DFT results

SCAN+rVV10 predicts that Ba2TiTaO6 (P4/mmm) has a density of states N(E) averaged over approximately E_F ± 0.2 eV of 0.226 states/eV per atom.
r²SCAN predicts that h-TiAl2 (+4.5% shear strain between [100] and [001]) has a density of states N(E) averaged over approximately E_F ± 0.2 eV of 0.402 states/eV per atom, an E(ε) − E(0) of 10.40 meV per atom and a shear stress τ of 4.757 GPa.